Within DFT-PBEsol, Ti<sub>5</sub>Rh<sub>4</sub>Pd (P4/mmm, no. 123) (remark: without LO-TO splitting) is found to have an ω<sub>max</sub>(Γ) of 289 cm-1.
Within DFT-PBEsol, TaWMo<sub>4</sub> (Cmmm, no. 65) (remark: without LO-TO splitting) is found to have an ω<sub>max</sub>(Γ) of 279 cm-1.
LaAu<sub>3</sub>Ge (Cm, no. 8) was studied in PET-OMat-S (machine-learned potential) (remark: without LO-TO splitting), where its ω<sub>max</sub>(Γ) equals 204 cm-1.
Within DFT-PBEsol, Ga2Al3As3Sb2 (Imm2) (remark: without LO-TO splitting) is found to have an ω<sub>max</sub>(Γ) of 361 cm-1.